DFT results

solid Ag2(thd)2(PEt3)2, molecular crystal, space group P-1, 2 formula units per primitive cell / rev-vdW-DF2 / mean r(Ag–O): 2.253 Å / mean r(Ag–P): 2.319 Å / mean Ag-Ag bond length: 2.883 Å / closest intermolecular H···H contact: 2.15 Å / closest intermolecular C···C contact: 3.43 Å / shortest non-bonded C...H distance between molecules: 2.87 Å